First-principles data

compound; symmetry; method; electron effective mass [m₀]
rock-salt MgS; Fm-3m; DFT-PBEsol; 0.35
Cd₂SO₄; P2/c; DFT-PBEsol; 0.36